* PdRh$_2$Si (100) (Pnma): r2SCAN work function 4.22 eV
* hafnium oxysulfide (P4/nmm), wavelength: 193: HSE06 193 nm refractive index calculated with the HSE06 hybrid functional 2.83, birefringence Δn (λ = 193 nm, HSE06 bands) 0.225
* Sn$_{12}$AgPd$_{11}$Mg$_9$Li$_{15}$ (P3m1): r²SCAN+rVV10, from the optical spectrum conduction-electron plasma energy 5.88 eV
* Be5Si3 (Cmcm), (021) surface: r2SCAN (remark: perhaps lowered by a distortion) specific surface energy 0.63 J m⁻²